hexagonal HfSiTi [P-62m] was studied in r2SCAN, where its lattice parameter a equals 6.981 Å, its c-axis length equals 3.648 Å, its theoretical density equals 8.233 g/cc, its ⟨d_NN⟩ equals 2.646 Å and its shortest interatomic distance d_min equals 2.521 Å.
A substitutional Cl impurity at the O site (site 3 of 3) in monoclinic CrLa₂O₆ [C2/c] (1 out of 24) was studied in HSE06, where its lattice parameter a equals 14.39 Å, its lattice parameter b equals 4.490 Å, its c-axis length equals 8.561 Å, its average nearest-neighbor distance at the 5-coordinate dopant site equals 2.797 Å and its relative variation of the volume per atom equals 2.984 %.
Within PBEsol, orthorhombic Al₅Co₆Ta [Cmmm] is found to have a lattice parameter a of 4.067 Å, a lattice parameter b of 12.18 Å, a c-axis length of 5.717 Å, a theoretical density of 7.852 g/cc, a ⟨d_NN⟩ of 2.468 Å and a shortest interatomic distance d_min of 2.463 Å.
Within r2SCAN, trigonal Cl₆CsSnY [P312] is found to have a lattice parameter a of 7.242 Å and a c-axis length of 7.510 Å.
Within r2SCAN, a substitutional As impurity at the S site in tetragonal CuGaMg₂S₄ [I-42m] (1 out of 16) is found to have a lattice parameter a of 5.503 Å, a c-axis length of 11.02 Å, an average nearest-neighbor distance at the 4-coordinate dopant site of 2.461 Å and a relative variation of the volume per atom of 1.220 %.
Within r2SCAN+D3(BJ), Pb substituting for Sn (site 2 of 3) in VSn3S6Se2 [P2/m] (1 in 6) is found to have a lattice parameter a of 6.427 Å, a lattice parameter b of 3.594 Å, a c-axis length of 11.96 Å, an average nearest-neighbor distance at the 6-coordinate dopant site of 2.742 Å and a relative variation of the volume per atom of 0.988 %.
Within r2SCAN, Cu substituting for Ga (site 3 of 5) in Ba2Ga7Sn [C222] (1 in 21) is found to have a lattice parameter a of 6.546 Å, a lattice parameter b of 6.538 Å, a c-axis length of 10.85 Å, an average nearest-neighbor distance at the 4-coordinate dopant site of 2.653 Å and a relative variation of the volume per atom of -1.319 %.
Within r2SCAN, a substitutional Zr impurity at the Hf site in orthorhombic HfNb₂P [Cmcm] (1 out of 6) is found to have a lattice parameter a of 3.517 Å, a lattice parameter b of 9.914 Å, a c-axis length of 8.017 Å, an average nearest-neighbor distance at the 15-coordinate dopant site of 3.144 Å and a relative variation of the volume per atom of 0.270 %.